Computed values

vacuum-separated ZrO2 (010) slab containing 6 cation layers and constructed from the monoclinic structure (space group P21/c), H2O uptake: 2 per 27 Å² per face / r2SCAN+rVV10 (remark: not checked against measurements) / surface relaxation of the metal-layer spacing d_1,2 compared with the bulk crystal (first layer outermost, mean of both surfaces) 0.3 % / surface relaxation of the metal-layer spacing d_2,3 compared with the bulk crystal (first layer outermost, mean of both surfaces) 0.1 % / surface relaxation of the metal-layer spacing d_3,4 compared with the bulk crystal (first layer outermost, mean of both surfaces) 0.0 %